hydroxylated w-ZnO(0001) with a bridging OH coverage of 5.6 nm⁻², surface Zn atom (bonded to 3 O, and to O of the adsorbate; 1.4 Å below the adsorbate-free surface's top heavy atom) beside intact adsorbed acetylacetone (enol), areal coverage of 0.92 per square nanometer | r²SCAN ΔSCF on r²SCAN+rVV10 geometries (remark: the slab has an unscreened polarization field; the slab's own field lowers the top's lines by roughly 0.2 eV against the substrate's; at best metastable, as a reacted form is lower; a bond of the surface opens) | ΔE_B(Zn 2p3/2) relative to the substrate line 0.40 eV | initial-state part of BE(Zn 2p3/2) − BE(substrate Zn 2p3/2) 0.24 eV